First-principles data

hexagonal Ba2CuAu [P6_3/mmc] / r2SCAN / net magnetic moment μ: 0.00 μ_B/atom